| formula | symmetry | method | result |
|---|---|---|---|
| tetragonal Ti3VPt12 | P4/mmm | r2SCAN | average partial charge on titanium by Bader partitioning 1.70 e; average partial charge on vanadium by Bader partitioning 1.40 e; average partial charge on platinum by Bader partitioning -0.54 e |
| Li4AlCr3O8 | P2/m | r2SCAN+U | average partial charge on lithium by Bader partitioning 0.90 e; average partial charge on aluminum by Bader partitioning 2.58 e; average partial charge on chromium by Bader partitioning 1.81 e; average partial charge on oxygen by Bader partitioning -1.45 e |
| tetragonal CdAu2O4 | I4_1/a | r2SCAN | average partial charge on cadmium by Bader partitioning 1.39 e; average partial charge on gold by Bader partitioning 1.14 e; average partial charge on oxygen by Bader partitioning -0.92 e |
| cubic Ba2RhHfO6 | Fm-3m | r2SCAN | average partial charge on barium by Bader partitioning 1.58 e; average partial charge on rhodium by Bader partitioning 1.64 e; average partial charge on hafnium by Bader partitioning 2.63 e; average partial charge on oxygen by Bader partitioning -1.24 e |
| monoclinic MgZr2Nb | C2/m | r2SCAN | average partial charge on magnesium by Bader partitioning 0.93 e; average partial charge on zirconium by Bader partitioning -0.17 e; average partial charge on niobium by Bader partitioning -0.60 e |
| tetragonal LaCuSi | I4_1md | r2SCAN | average partial charge on lanthanum by Bader partitioning 1.52 e; average partial charge on copper by Bader partitioning -0.55 e; average partial charge on silicon by Bader partitioning -0.97 e |
| tetragonal Sr5Ge2Bi | I4/mcm | r2SCAN | average partial charge on strontium by Bader partitioning 1.27 e; average partial charge on germanium by Bader partitioning -1.93 e; average partial charge on bismuth by Bader partitioning -2.16 e |
| monoclinic BaAg(CO3)2 | C2/c | r2SCAN | average partial charge on silver by Bader partitioning 1.05 e; average partial charge on barium by Bader partitioning 1.70 e; average partial charge on carbon by Bader partitioning 2.35 e; average partial charge on oxygen by Bader partitioning -1.24 e |
| orthorhombic Hf4CoRu3 | Pmmm | r2SCAN | average partial charge on hafnium by Bader partitioning 1.52 e; average partial charge on cobalt by Bader partitioning -1.09 e; average partial charge on ruthenium by Bader partitioning -1.67 e |
| orthorhombic K2LiCdBr5 | Cmc2_1 | r2SCAN+rVV10 | average partial charge on potassium by Bader partitioning 0.85 e; average partial charge on lithium by Bader partitioning 0.89 e; average partial charge on cadmium by Bader partitioning 1.09 e; average partial charge on bromine by Bader partitioning -0.73 e |
| Zr5Al | Cmmm | r2SCAN | average partial charge on zirconium by Bader partitioning 0.25 e; average partial charge on aluminum by Bader partitioning -1.27 e |
| monoclinic Cu2InTe2S | Cc | r2SCAN+rVV10 | average partial charge on copper by Bader partitioning 0.37 e; average partial charge on indium by Bader partitioning 0.91 e; average partial charge on tellurium by Bader partitioning -0.41 e; average partial charge on sulfur by Bader partitioning -0.83 e |
| Y2Co3Ge4 | Cmce | r2SCAN | average partial charge on yttrium by Bader partitioning 1.62 e; average partial charge on cobalt by Bader partitioning -0.30 e; average partial charge on germanium by Bader partitioning -0.59 e |
| tetragonal RbBa2V2F11 | I4/mmm | r2SCAN+U | average partial charge on rubidium by Bader partitioning 0.94 e; average partial charge on barium by Bader partitioning 1.74 e; average partial charge on vanadium by Bader partitioning 2.10 e; average partial charge on fluorine by Bader partitioning -0.78 e |
| orthorhombic UNiGe | Pnma | r2SCAN | average partial charge on uranium by Bader partitioning 1.38 e; average partial charge on nickel by Bader partitioning -0.57 e; average partial charge on germanium by Bader partitioning -0.82 e |
| monoclinic Cs6HCl2F3 | C2/m | r2SCAN+rVV10 | average partial charge on cesium by Bader partitioning 0.85 e; average partial charge on hydrogen by Bader partitioning -0.77 e; average partial charge on chlorine by Bader partitioning -0.84 e; average partial charge on fluorine by Bader partitioning -0.89 e |
| tetragonal NpO3 | I4/mcm | r2SCAN+U | average partial charge on neptunium by Bader partitioning 2.93 e; average partial charge on oxygen by Bader partitioning -0.98 e |
| rhombohedral Ba10N5AtBr4 | R-3m | r2SCAN+rVV10 | average partial charge on barium by Bader partitioning 1.34 e; average partial charge on nitrogen by Bader partitioning -1.86 e; average partial charge on astatine by Bader partitioning -0.76 e; average partial charge on bromine by Bader partitioning -0.82 e |
| Ba12RhPd5 | C2/m | r2SCAN+rVV10 | average partial charge on barium by Bader partitioning 0.82 e; average partial charge on rhodium by Bader partitioning -1.81 e; average partial charge on palladium by Bader partitioning -1.60 e |
| orthorhombic MgAg3Ga6 | Cmc2_1 | r2SCAN | average partial charge on magnesium by Bader partitioning 1.55 e; average partial charge on silver by Bader partitioning -0.44 e; average partial charge on gallium by Bader partitioning -0.04 e |
| hexagonal BaNiSbH2 | P6_3/mmc | r2SCAN | average partial charge on barium by Bader partitioning 1.35 e; average partial charge on nickel by Bader partitioning -0.04 e; average partial charge on antimony by Bader partitioning -0.48 e; average partial charge on hydrogen by Bader partitioning -0.41 e |
| monoclinic K2Fe(SO4)2·6H2O | P2_1/c | r2SCAN+U | average partial charge on potassium by Bader partitioning 0.90 e; average partial charge on iron by Bader partitioning 1.54 e; average partial charge on hydrogen by Bader partitioning 0.64 e; average partial charge on sulfur by Bader partitioning 4.06 e; average partial charge on oxygen by Bader partitioning -1.37 e |
| cubic Tb | Im-3m | r2SCAN | average partial charge on terbium by Bader partitioning 0.00 e |
| hexagonal YRhAg | P6_3/mmc | r2SCAN | average partial charge on yttrium by Bader partitioning 1.67 e; average partial charge on rhodium by Bader partitioning -1.25 e; average partial charge on silver by Bader partitioning -0.41 e |